First-principles data

According to r2SCAN ΔSCF, the nearest metal to an H on metal at interstitial H (charge -1) in amorphous In-Ga-Zn oxide (In:Ga:Zn = 4:2:3) (remark: not checked against measurements; a learned potential made the glass; some sites include a lasting rearrangement of the glass; most sites probably have a lower form) has a site-to-site variation (1σ) in the In 3d core-level shift across the 14 sites where the atom in question is In of 0.20 eV and a site-to-site variation (1σ) in the Zn 2p core-level shift across the 7 sites where the atom in question is Zn of 0.18 eV.